Simulation summary

| compound | symmetry | case | functional | remark | result |
|---|---|---|---|---|---|
| clean copper (111) surface | - | reaction Ni(CO)4 → Ni(CO)3* + CO* (dissociative adsorption), A = 0.88 nm² per surface cell | r2SCAN+rVV10 | - | ΔE_ZPE of the intrinsic activation barrier (adsorbed state → TS) -0.01 eV; zero-point vibrational contribution to the energy of the activated complex, relative to the separated reactants -0.05 eV; change in zero-point energy on adsorption, before reaction -0.04 eV; difference in zero-point energy between the product and the separated reactants (product minus reactants) -0.05 eV |
| wurtzite zinc monoxide | - | Ag(Zn)–V(O) complex, charge 0, spin 1/2, about Cs symmetry, nucleus: Zn with 3 O at 1.94 to 1.95 Å, 2.77 Å from the atom with the most spin, mean of 2 alike | PBEsol on HSE06 geometries | this charge is never the stable one | ⁶⁷Zn quadrupolar coupling constant C_Q 34.1 MHz; N↑ − N↓ in the atom's Voronoi cell 0.106 electrons |
| GaN(0001) with three Cl for every four top Ga atoms | - | reaction Ga* + Cl* + CH3OH(g) → Ga(OCH3)* + HCl(g) at a top Ga atom (originally bonded to 3 N and 2 Cl), surface area of 1.05 nm² per cell | rev-vdW-DF2//r2SCAN+rVV10 | not checked against measurements; the polar slab has an unscreened field | reaction energy ΔE for taking up the ligand 0.03 eV |
| elemental silicon-I | - | S(Si)–Cᵢ complex, charge +1, Cs symmetry, local vibrational mode: the highest of 2 | r²SCAN | - | harmonic frequency 847 1/cm; vibrational wavenumber in the harmonic approximation using a cell with 64 sites and a single k point 851 1/cm; harmonic wavenumber ω for the ³⁴S-labeled defect (³⁴S replacing its own ³²S) 844 1/cm; harmonic wavenumber ν̃ with the defect's carbon-12 atom replaced by carbon-13 820 1/cm; ω_harm (²⁸Si → ³⁰Si at one Si 1.88 Å from defect C) 845 1/cm |
| ditungsten nitride (W₂N) | I4₁/amd, #141 | suspended (101)-oriented film, 1.13 nm in thickness,, 18-atomic-layer slab, W-terminated on both sides, each cut 0.94 Å above the next N/W layer | PBEsol on rescaled r2SCAN geometries | this method missed its lab check on elements' work functions | Φ 4.33 eV |
| otherwise Cl-terminated Ge(001)-(2×1) | - | reaction Ge2H6(g) → Ge2H5* + H* (dissociative adsorption) at the two atoms of one dimer (bare Ge and bare Ge), A = 2.56 nm² per surface cell | HSE06-D3(BJ)//r2SCAN+rVV10 | r2SCAN+rVV10 missed its lab check on barriers | E_a from the adsorbed state 0.57 eV; transition-state energy relative to the separated reactants -0.43 eV; reverse barrier 1.66 eV |
| the reaction Hf(CH3O)(MeCp)2* → Hf(CH3O)(MeCp)* + (MeCp)* on Si-terminated HfSi(210) (axes b < c < a) | - | - | harmonic transition-state theory on r2SCAN+rVV10//rev-vdW-DF2 | the same calculation in rev-vdW-DF2 missed its lab check on barriers; DFT didn't follow the whole path | base-10 logarithm of the forward reaction rate constant in s⁻¹ at 200 °C 6.1; base-10 logarithm of the forward reaction rate constant in s⁻¹ at 300 °C 7.3; base-10 logarithm of the forward reaction rate constant in s⁻¹ at 400 °C 8.3; log10 of the reverse rate constant in s⁻¹ at 300 °C, per site at unit coverages 3.9 |
| oxidative addition RhH(PF₃)₃(g) + SiH₄(g) → RhH₂(SiH₃)(PF₃)₃(g) | - | - | transition-state theory with Eckart tunneling on ωB97M-V//ωB97X-D3(BJ) | this method missed its lab check on rates; a far lower saddle may exist; overstated, as the saddle lies below the reactants; may be far slower at low pressure | high-pressure-limit log₁₀(reaction efficiency per collision) at 100 °C -0.1; high-pressure-limit log₁₀(reaction efficiency per collision) at 200 °C -0.6; high-pressure-limit log₁₀(reaction efficiency per collision) at 300 °C -1.2; high-pressure-limit log₁₀(reaction efficiency per collision) at 400 °C -1.6 |